compound; symmetry; case; theory; remark; surface energy σ [J/m^2]; experiment
rutile SnO2; -; (001) facet, slab thickness = 9.7 Å; SevenNet-l3i5 (machine-learned potential); -; 1.73; -
NiSi; Pmmn; (100) surface, 9.0 Å film; MACE-MPA-0 (machine-learned potential); doubtful; 1.66; -
Ti-Mo compound TiMo; #65; (010) facet, slab thickness = 4.6 Å; MACE-MPA-0 (machine-learned potential); -; 2.07; -
GaAlNAs; #156; (11-20) facet, slab thickness = 7.1 Å; LDA; doubtful: it includes the strain energy of another functional's geometry; 0.33; -
clausthalite (PbSe); -; (001) facet, slab thickness = 6.1 Å; PBEsol; -; 0.20; -
hafnium zirconium oxide HfZrO4; #7; (010) facet, slab thickness = 15.1 Å; PBE; doubtful: it includes the strain energy of another functional's geometry; 1.73; -
titanium platinum nickel silicide Ti2PtNiSi2; #31; (100) facet, slab thickness = 5.6 Å; r2SCAN; -; 2.54; -
SnGe4Se2Te3; #8; (010) facet, slab thickness = 4.1 Å; LDA; doubtful: it includes the strain energy of another functional's geometry; 0.35; -
Ta2WSi6; C222; (001) surface, 13.0 Å film; r2SCAN; doubtful: it includes the strain energy of another functional's geometry; 2.34; -
MgZn2S3; R3m; (11-20) surface, 5.8 Å film; PET-OMat-S+D3(BJ) (machine-learned potential); -; 0.68; -
beta-CuCl; -; (11-20) facet, slab thickness = 7.7 Å; PBE; -; 0.00; -
LiInO2; R-3m; (11-20) surface, 6.4 Å film; r2SCAN; doubtful: it includes the strain energy of another functional's geometry; 1.54; -
Ni-Ag compound NiAg; #221; (110) facet, slab thickness = 8.5 Å; PBEsol; -; 1.44; -
half-Heusler MnCoSb; F-43m; (110) surface, 10.3 Å film; PBE; -; 1.38; -
MgGeO2; #62; (001) facet, slab thickness = 5.0 Å; LDA; doubtful: it includes the strain energy of another functional's geometry; 0.63; -
hcp Cu; -; (0001) facet, slab thickness = 4.2 Å; LDA; -; 2.22; Cu (Fm-3m): mean surface energy 1.67 J/m² (near melting point)
AgCuI2; P3m1; (11-20) surface, 10.8 Å film; PBE; doubtful: it includes the strain energy of another functional's geometry; 0.05; -
W; Im-3m; (111) surface, 14.6 Å film; WC; doubtful: it includes the strain energy of another functional's geometry; 3.79; W (Im-3m): mean surface energy 2.8 J/m² (crystal-vapor)
ZrSiC2; #186; (11-20) facet, slab thickness = 8.2 Å; PBEsol; doubtful: the cells may differ in a second way, such as a distortion that only some of them made, so their differences needn't come from the stated change; 1.22; -
BaCuInH6; F-43m; (110) surface, 10.8 Å film; PBE+D4; doubtful: it includes the strain energy of another functional's geometry; 0.75; -
WAl5; P6322; (10-10) surface, 4.2 Å film; PBE; doubtful: it includes the strain energy of another functional's geometry; 1.94; -
CaFCl; #194; (11-20) facet, slab thickness = 5.9 Å; PBE; -; 0.50; -
SnSTe; #216; (001) facet, slab thickness = 11.3 Å; PBE; -; 0.15; -
HfW; Cmmm; (100) surface, 6.7 Å film; r2SCAN; doubtful: it includes the strain energy of another functional's geometry; 2.47; -
mercury zinc telluride HgZnTe2; #160; (11-20) facet, slab thickness = 6.8 Å; PBE; -; 0.16; -
Ti3CN2; P-3m1; (10-10) surface, 5.2 Å film; revPBE; doubtful: it includes the strain energy of another functional's geometry; 3.01; -
Ga2AlNAs2; #44; (100) facet, slab thickness = 7.4 Å; PBEsol; -; 0.66; -
titanium tantalum silicide TiTaSi2; #187; (11-20) facet, slab thickness = 5.8 Å; PBEsol; -; 2.09; -
2H-ZnS; -; (10-10) facet, slab thickness = 9.8 Å; PET-MAD-S 1.6 (machine-learned potential); -; 0.50; -
L10 NiFe; -; (110) facet, slab thickness = 8.9 Å; MACE-MPA-0 (machine-learned potential); -; 2.58; -
WSiC2; R3m; (11-20) surface, 7.7 Å film; PBEsol; -; 2.19; -
Co-Zn compound CoZn; #194; (10-10) facet, slab thickness = 4.5 Å; WC; doubtful: it includes the strain energy of another functional's geometry; 1.91; -